1. V2W3C2N3 (P-6m2, no. 187): PBEsol elastic modulus C33 843.7 GPa, elastic modulus C44 222.8 GPa, Poisson's ratio (Hill) 0.229, longitudinal wave velocity of the polycrystalline aggregate 7.503 km/s, polycrystalline transverse sound velocity 4.446 km/s, Debye temperature from elastic wave velocities 690.3 K
2. GaInNAs (Pmn21), -1% biaxial strain in the (001) plane: r2SCAN calculated E_gap 0.00 eV
3. BeMn2O3 (Imm2): PBEsol (remark: not the ground state) magnetic moment 1.67 μB per atom
4. In3GaP3As (Pm): r2SCAN frequency of the lowest Γ-point optical mode (negative values denote imaginary frequencies) 57.54 1/cm
5. LiScAuAl (F-43m, no. 216): HSE12s average electron effective mass 0.62 m_0
6. Mg4IrCu (I422, no. 97): BEEF-vdW frequency of the lowest Γ-point optical mode (negative values denote imaginary frequencies) 99.26 1/cm
7. RbAgCdTe2 (I-4m2, no. 119): PBEsol (remark: without LO-TO splitting) ω_max(Γ) 144 1/cm
8. Hf2RuTiO8 (Cmmm, no. 65), on the lattice of Hf2ZrTiO8: r2SCAN magnetic moment 0.17 μB per atom